formula	symmetry	system	functional	bulk modulus [GPa]
OSiSr₃	Imma, no. 74	-	PET-OMAD-S (machine-learned potential)	49
CuInSn	R3̄m, no. 166	-	PET-OMat-S (machine-learned potential)	56
As₂In₅Sb₃	R3̄m, no. 166	-	r2SCAN	60
CsRhSe₂	R3m, no. 160	-	PBEsol	59
AlIrW₆	Pm3̄, no. 200	-	PBEsol	303
Ba₂O₆SeZn	Fm3̄m, no. 225	-	AM05	126
ZrSc2Al9	P-3m1	-	r2SCAN	100
AlBGa₃P₅	Imm2, no. 44	-	PBEsol	96
CaMgAu2In2	P-3m1	-	HSE06	56
Zr4TeSe3	I4mm	-	SevenNet-l3i5 (machine-learned potential)	35
BaCaOTe	P6₃mc, no. 186	-	SevenNet-0 (machine-learned potential)	38
Al₆CuPdSr₂	Amm2, no. 38	-	HSE03	67
KNa7Se4	P-43m	-	PET-OMAD-S (machine-learned potential)	23
AlAs₂Ga₃Sb₂	Pmm2, no. 25	-	PBEsol	59
BiKNa₂	Fm3̄m, no. 225	on the lattice of KNa2Sb	PET-OMat-S (machine-learned potential)	20
Be₂Hg₃Se₅	R3m, no. 160	-	SevenNet-0 (machine-learned potential)	52